## Ba$_4$Sn$_3$O$_{10}$ (space group I4/mmm)
SOGGA11 results
m$_e$*: 0.37 m_0

## LuCoGaO$_4$ (space group Cm), at 3 GPa
r²SCAN results
m$_e$*: 0.40 m_0

## MgCd$_2$Hg$_2$S$_5$ (space group R3m), at 6 GPa
r²SCAN results
m$_e$*: 0.13 m_0

## C$_6$H$_9$N$_3$Se$_2$ (space group P2$_1$)
rVV10 results
remark: doubtful
m$_e$*: 1.64 m_0

## GaBN$_2$ (space group P$\bar{4}$m2), +2% uniaxial strain along [110]
r²SCAN results
remark: doubtful: the result may have an error that comes from the set-up or the analysis
m$_e$*: 0.46 m_0

## Sr$_2$ScAuO$_6$ (space group Fm$\bar{3}$m)
GGA-PBEsol results
remark: doubtful
m$_e$*: 0.52 m_0

## Li$_2$HgSnS$_2$Se$_2$ (space group Fmm2)
BEEF-vdW results
m$_e$*: 0.18 m_0

## MgLi$_2$SiS$_4$ (space group I$\bar{4}$2m)
GGA-PBEsol results
m$_e$*: 0.53 m_0

## LuZnPO (space group R$\bar{3}$m)
r²SCAN results
m$_e$*: 0.35 m_0

## WSBr$_2$I$_2$ (space group P1)
MS-B86bl results
m$_e$*: 1.47 m_0

## RuIn$_3$ (space group P4$_2$/mnm)
N12 results
remark: doubtful: the gap is so narrow that the bands may be inverted
m$_e$*: 0.73 m_0

## Ga$_2$S$_3$ (space group I4$_1$md), +2% uniaxial strain along [001], other dimensions held
PBEsol+D3 results
m$_e$*: 0.28 m_0